According to HSE06, Hf substituting for Ti (site 4 of 4) in Ti8CN4 (P-4m2) (1 in 16) has a D(E) averaged from about 0.4 eV below to about 0.4 eV above E_F of 0.354 states/eV per atom.
At the PBEsol level, the neutral Fe vacancy (VFe) in Ni₄Pt₅Fe₄ (P1̄, #2) (26 atoms per supercell) shows a D(E) averaged from about 0.4 eV below to about 0.4 eV above E_F of 1.027 states/eV per atom, a spin polarization ratio near the Fermi energy of -39.41 %, a net spin magnetisation per cell of 28.75 μB and a largest on-site spin moment of 3.028 μB.
According to AM05, the neutral Mg vacancy (VMg) (site 2 of 3) in Ta₃Mg₅N₈ (R3̄m, #166) (32 atoms per supercell) has a D(E) averaged from about 0.4 eV below to about 0.4 eV above E_F of 0.007 states/eV per atom.
At the rVV10 level, Co₂LaBP (I4mm, #107) shows a D(E) averaged from about 0.4 eV below to about 0.4 eV above E_F of 0.631 states/eV per atom.
At the LDA level, a neutral Sc vacancy (12-fold site) in Sc8Se (P-62m) (27-atom cell) shows a D(E) averaged from about 0.4 eV below to about 0.4 eV above E_F of 1.310 states/eV per atom.
According to PBEsol, Li substituting for Au in Sr2AuZn5 (P21/m) (1 in 4) has a D(E) averaged from about 0.4 eV below to about 0.4 eV above E_F of 0.534 states/eV per atom.
At the PBEsol level, a Cd-for-Pd substitution (CdPd) (next to 2 Fe, 2 Mn, 6 Ni and 2 Pd) in Ni₄Pd₂FeMn (Pmm2, #25) (on 1 of 8 sublattice sites) shows a D(E) averaged from about 0.4 eV below to about 0.4 eV above E_F of 0.864 states/eV per atom, a spin polarization ratio near the Fermi energy of -26.20 %, a net spin magnetisation per cell of 37.43 μB and a largest on-site spin moment of 3.379 μB.
According to SG4, a neutral Nb vacancy (site 1 of 2) in TaNb3Mo4 (Pmmm) (32-atom cell) has a D(E) averaged from about 0.4 eV below to about 0.4 eV above E_F of 0.821 states/eV per atom.
At the r2SCAN+rVV10 level, a neutral Sn-on-Cu antisite (SnCu) in Sn₂CuCo (P6̄m2, #187) (32 atoms per supercell) shows a D(E) averaged from about 0.4 eV below to about 0.4 eV above E_F of 0.655 states/eV per atom.
At the optB88-vdW level, ordered In₁.₅Al₀.₅NAs (Pm, #6) shows a D(E) averaged from about 0.4 eV below to about 0.4 eV above E_F of 0.075 states/eV per atom.
At the rMS-RPBEl level, Ga₂In₅As₂Sb₅ (Cm, #8) shows a D(E) averaged from about 0.4 eV below to about 0.4 eV above E_F of 0.059 states/eV per atom.
At the LDA level, an O-for-N substitution (ON) (next to 1 Al) in AlIn₃N₃P (P3m1, #156) (on 1 of 12 sublattice sites) shows a D(E) averaged from about 0.4 eV below to about 0.4 eV above E_F of 0.124 states/eV per atom.
At the vdW-DF3-opt2 level, the neutral Ag vacancy (VAg) (next to 6 Ag, 2 Au and 4 Pt) in Ag₂AuPt (Pmm2, #25) (32 atoms per supercell) shows a D(E) averaged from about 0.4 eV below to about 0.4 eV above E_F of 0.414 states/eV per atom.
At the r2SCAN level, the neutral P vacancy (VP) in Ni₄CaAsP₂ (P4/mmm, #123) (32 atoms per supercell) shows a D(E) averaged from about 0.4 eV below to about 0.4 eV above E_F of 0.547 states/eV per atom.
At the HSE06 level, Pb substituting for Zr (site 3 of 3) in ZrNbCN (P3m1) (1 in 12) shows a D(E) averaged from about 0.4 eV below to about 0.4 eV above E_F of 0.208 states/eV per atom.
At the r2SCAN level, the neutral La vacancy (VLa) (8-fold site) in La₅Sb₃Br (P6₃/mcm, #193) (36 atoms per supercell) shows a D(E) averaged from about 0.4 eV below to about 0.4 eV above E_F of 0.724 states/eV per atom.
According to TM, a neutral Pd-on-Te antisite (PdTe) in Pd₃Te₂ (R32, #155) (35 atoms per supercell) has a D(E) averaged from about 0.4 eV below to about 0.4 eV above E_F of 0.510 states/eV per atom.
According to r2SCAN, a neutral Hf-on-Zr antisite (HfZr) in RhRuZrHf (F4̄3m, #216) (32 atoms per supercell) has a D(E) averaged from about 0.4 eV below to about 0.4 eV above E_F of 0.732 states/eV per atom.
At the PBEsol level, Mn₆MoTi₅ (Immm, #71) shows a D(E) averaged from about 0.4 eV below to about 0.4 eV above E_F of 0.937 states/eV per atom, a G_H of 89.08 GPa, a Young's modulus (Voigt–Reuss–Hill average) of 234.8 GPa, a Poisson's ratio (Hill) of 0.318, a speed of sound (longitudinal, polycrystalline) of 6.785 km s⁻¹ and a transverse wave speed c_T in a polycrystalline solid of 3.506 km s⁻¹.
According to r2SCAN+SOC, an Al-for-Zn substitution (AlZn) in Zn₃Rh₂Y (P6/mmm, #191) (on 1 of 18 sublattice sites) has a D(E) averaged from about 0.4 eV below to about 0.4 eV above E_F of 0.571 states/eV per atom.
According to TM, the neutral Cu self-interstitial (Cuᵢ) in Ga₅Cu (I4/mcm, #140) (24 atoms per supercell) has a D(E) averaged from about 0.4 eV below to about 0.4 eV above E_F of 0.336 states/eV per atom.
At the LDA level, PtRh₂ (I4/mmm, #139) shows a D(E) averaged from about 0.4 eV below to about 0.4 eV above E_F of 1.548 states/eV per atom.
According to vdW-DF3-opt1, Zn₃ZrHfSc (I4/mmm, #139) has a D(E) averaged from about 0.4 eV below to about 0.4 eV above E_F of 0.736 states/eV per atom.
According to HSE12s, the neutral Pd vacancy (VPd) in AuPd₂Ca₄ (R3̄m, #166) (28 atoms per supercell) has a D(E) averaged from about 0.4 eV below to about 0.4 eV above E_F of 0.438 states/eV per atom.
According to r2SCAN+SOC, YZnNiGe2 (I-4m2) has a D(E) averaged from about 0.4 eV below to about 0.4 eV above E_F of 0.238 states/eV per atom.
According to LDA, a Te-for-S substitution (TeS) (next to 2 Mo and 1 Ta) in MoNbTa₂S₈ (Pmm2, #25) (on 1 of 16 sublattice sites) has a D(E) averaged from about 0.4 eV below to about 0.4 eV above E_F of 0.581 states/eV per atom.
According to PBEsol, Sn substituting for Pd in PdSe2 (Pa-3) (1 in 8) has a D(E) averaged from about 0.4 eV below to about 0.4 eV above E_F of 0.574 states/eV per atom.
At the r2SCAN level, uranium diantimonide (USb₂) (P4/nmm, #129) (remark: doubtful: the cells may be in different spin or electronic states, so their differences needn't come from the stated change) shows a D(E) averaged from about 0.4 eV below to about 0.4 eV above E_F of 1.358 states/eV per atom.
At the PBEsol level, a neutral Eu-on-Pt antisite (EuPt) in Pt₂EuSi₂ (Fmmm, #69) (30 atoms per supercell) (remark: doubtful: the average over energy may be far from the value at the Fermi level itself, and can even change the other way) shows a D(E) averaged from about 0.4 eV below to about 0.4 eV above E_F of 1.608 states/eV per atom.
According to rVV10, FeSi-type AlPt has a D(E) averaged from about 0.4 eV below to about 0.4 eV above E_F of 0.244 states/eV per atom.
According to GFN1-xTB (tight binding), TiMo3S2Se6 (P3m1) (remark: doubtful: it relaxed to a cell whose proportions differ from the given one's by over 8%) has a D(E) averaged from about 0.4 eV below to about 0.4 eV above E_F of 0.310 states/eV per atom.
According to r2SCAN, the neutral Ti vacancy (VTi) in TaTiSb (I4/mmm, #139) (30 atoms per supercell) has a D(E) averaged from about 0.4 eV below to about 0.4 eV above E_F of 0.618 states/eV per atom.